DFT results

r²SCAN+rVV10 gives C8H5NO4 [Pna21] a nearest-neighbour C–H distance of 1.08 Å, a nearest-neighbour C–O distance of 1.21 Å, a nearest-neighbour O–N distance of 1.23 Å and a nearest-neighbour spacing d(C–C) of 1.38 Å.
r²SCAN+rVV10 predicts that Y4AsTeSe2 [P2/m] has a Fermi-level DOS including spin-orbit effects of 0.39 per eV per atom.
r²SCAN + spin-orbit coupling predicts that CoFe5 [P4/mmm] has a μ_orb of Co (spins ∥ c) of 0.060 μ_B and a Co orbital moment for magnetization along the a axis of 0.061 μ_B.
r²SCAN shifted to the HSE06 gap predicts that EuScO3 [Pnma] has a refractive index n_a at 589 nm of 2.13, a real part of the refractive index for E ∥ b at 589 nm of 2.20 and a refractive index along the c axis at 589 nm of 2.17.
r²SCAN+rVV10 shifted to the HSE06 gap gives CeTl3Cl7 [Cm] a theoretical optical absorption onset relative to E_g of 0.07 eV, a photon energy hν at the 10 per micron onset of direct absorption of 2.11 eV, a direct optical absorption coefficient α at λ = 589 nm of 8.9 per μm and a limiting efficiency of a 0.5-micrometre-thick solar cell based on the direct absorption spectrum of 23.0 %.
r²SCAN+U+rVV10 gives KTiVBr6 [C2/c] an E_VBM − E_VBM(opposite spin) of 1.64 eV and a CBM offset between the two spin channels of 0.73 eV.
DFT-r2SCAN predicts that GaPtS [P21] has a m_e* (DOS) of 1.5 m_0, an effective conduction band density of states (300 K) of 4.8e+19 cm⁻³, a spacing of the two lowest CBs of 0.34 eV, a hole mass of 0.34 m_0, a valence-band density-of-states effective mass of 0.70 m_0 and a 300 K effective density of valence-band states N_V of 1.5e+19 cm⁻³.
DFT-r2SCAN predicts that Pt2ZrSi2 [P4/nmm] has an atomic volume of 16.1 A^3/atom.
DFT-r2SCAN gives BaPtIn3 [P4/nmm] a ⟨V_Bader⟩(Ba) of 27.7 Å3, a ⟨V_Bader⟩(Pt) of 29.7 Å3 and a ⟨V_Bader⟩(In) of 25.8 Å3.
DFT-r2SCAN gives Pt2Ru [Immm] a size of the spin moment per ruthenium atom with spin-orbit interaction included of 0.97 μ_B, a size of the spin moment per platinum atom with spin-orbit interaction included of 0.16 μ_B and a total spin mag. moment incl. SO coupling of 1.28 μB per formula unit.
DFT-r2SCAN gives TaFeB4 [P6/mmm] a real dielectric function ε_1(633 nm) of 6.1 and an ε″(633 nm) of 23.
r²SCAN+U gives CrCoNiO4 [P41] an E above hull of 49 meV atom⁻¹ and a theoretical density of 5.65 g cm⁻³.
DFT-r2SCAN gives Na3BeAlSi2O8 [P21212] a modulus of the aluminum nuclear quadrupole coupling e²Qq/h of 1.18 MHz, a highest-frequency Al NQR line of 0.354 MHz, an EFG V_zz (Si) of 1.85 ×10²¹ V/m² and a Si quadrupolar asymmetry parameter η_Q of 0.91.
DFT-r2SCAN gives AlW [P4/nmm] a nearest-neighbour spacing d(W–W) of 2.67 Å and a nearest-neighbour spacing d(Al–Al) of 2.71 Å.
DFT-HSE06 predicts that NpFe2Na2O6 [Cm] has a theoretical direct gap E_g^dir of 2.05 eV.
DFT-r2SCAN predicts that ZrMgTeO6 [P-31c] has a Pugh's ratio B/G of 2.03, a speed of longitudinal sound waves of 6.21 km/s, a v_t of 3.38 km/s, a Debye-averaged speed of sound of 3.77 km/s, a Debye temperature θ_D of 491 K and a minimum lattice thermal conductivity κ_min of 1.4 W/(m K).